Computed values

DFT (r2SCAN) run on Ca2Cu5Co4AuGe4O24 [P222] finished: maximum atomic magnetic moment μ_max = 0.58 μB, magnetic polarization J = 0.06 T, energy of the lowest non-ferromagnetic order relative to the ferromagnetic state = 41 meV per magnetic atom
r2SCAN+rVV10 run on CuGa2NiS4 [No. 7] finished: maximum atomic magnetic moment μ_max = 0.60 μB, magnetic polarization J = 0.00 T, spin polarization ratio at the Fermi energy (absolute value) = 0.00 %, energy of the lowest non-ferromagnetic order relative to the ferromagnetic state = -6 meV per magnetic atom
DFT (r2SCAN) run on CoRh2 [Pnma] finished: maximum atomic magnetic moment μ_max = 2.24 μB, magnetic polarization J = 0.95 T, spin polarization ratio at the Fermi energy (absolute value) = 9 %, energy of the lowest non-ferromagnetic order relative to the ferromagnetic state = 21 meV per magnetic atom
r2SCAN+U+rVV10 run on AsFO4V [No. 8] (remark: the magnetic order is undecided) finished: maximum atomic magnetic moment μ_max = 0.76 μB, magnetic polarization J = 0.11 T, energy of the lowest non-ferromagnetic order relative to the ferromagnetic state = 0.0 meV per magnetic atom
r2SCAN+rVV10 run on NiTe5Zn3 [No. 156] (remark: the magnetic order is undecided) finished: maximum atomic magnetic moment μ_max = 0.18 μB, magnetic polarization J = 0.01 T, spin polarization ratio at the Fermi energy (absolute value) = 72 %, energy of the lowest non-ferromagnetic order relative to the ferromagnetic state = 0.0 meV per magnetic atom
DFT (r2SCAN) run on MnGa2Si3 [Cm] (remark: the magnetic order is undecided) finished: maximum atomic magnetic moment μ_max = 2.29 μB, magnetic polarization J = 0.10 T, spin polarization ratio at the Fermi energy (absolute value) = 14 %, energy of the lowest non-ferromagnetic order relative to the ferromagnetic state = -2 meV per magnetic atom
DFT (r2SCAN) run on ErO9Ru3 [No. 166] (remark: 4f moments left out) finished: maximum atomic magnetic moment μ_max = 1.33 μB, magnetic polarization J = 0.00 T, energy of the lowest non-ferromagnetic order relative to the ferromagnetic state = -174 meV per magnetic atom
r2SCAN+U run on MoO(PO4) [P4/n] (remark: the magnetic order is undecided) finished: maximum atomic magnetic moment μ_max = 0.43 μB, magnetic polarization J = 0.14 T, energy of the lowest non-ferromagnetic order relative to the ferromagnetic state = 0.0 meV per magnetic atom
DFT (r2SCAN) run on ordered Zr0.5Ti0.5Mn2 [No. 160] finished: maximum atomic magnetic moment μ_max = 3.06 μB, magnetic polarization J = 0.50 T, spin polarization ratio at the Fermi energy (absolute value) = 36 %
DFT (r2SCAN) run on CsH6IrMn [No. 129] finished: maximum atomic magnetic moment μ_max = 3.77 μB, magnetic polarization J = 0.00 T, energy of the lowest non-ferromagnetic order relative to the ferromagnetic state = -26 meV per magnetic atom
DFT (r2SCAN) run on Ge2MnPd [No. 11] (remark: the magnetic order is undecided) finished: maximum atomic magnetic moment μ_max = 3.43 μB, magnetic polarization J = 0.55 T, spin polarization ratio at the Fermi energy (absolute value) = 5 %, energy of the lowest non-ferromagnetic order relative to the ferromagnetic state = 0.0 meV per magnetic atom
r2SCAN+U run on nickel sesquioxide (Ni2O3) [No. 167] finished: maximum atomic magnetic moment μ_max = 1.17 μB, magnetic polarization J = 0.51 T, spin polarization ratio at the Fermi energy (absolute value) = 100 %, energy of the lowest non-ferromagnetic order relative to the ferromagnetic state = 47 meV per magnetic atom